Simulation summary

Crystal & Space group & Case & Functional & Result \\
\hline
ordered In0.5GaAl0.5O3 & R3 & +1% axial strain in the [1-100] direction & SCAN & computed Eg 3.2 eV \\
TaBiPb2O6 & P4/mmm & - & PBEsol & mean atomic volume 15 Å3/atom \\